DFT results

zinc-blende ZnS (space group F-43m), Ag on Zn's site next to Al on Zn's site, charge 0 / r²SCAN / Bader charge of Zn (mean over 2 atoms 5.0 Å from the defect's centre): 0.94 e / Bader charge of Zn (mean over 2 atoms 5.1 Å from the defect's centre): 0.94 e / Bader charge of Zn (one atom 5.7 Å from the defect's centre): 0.94 e
clean (10-10) surface of wurtzite ZnO, surface Zn atom (bonded to 4 O, and to Ti of the adsorbate; 1.4 Å below the adsorbate-free surface's top heavy atom) beside the adsorbed product of the step Ti(OiPr)4 → Ti(OiPr)3* + OiPr*, θ = 0.75 nm⁻² / r2SCAN on r2SCAN+rVV10 geometries (remark: the product may have lower forms) / Bader charge of Zn (ground state): 1.22 e / Bader charge of Zn (with the core hole, counting its charge): 1.80 e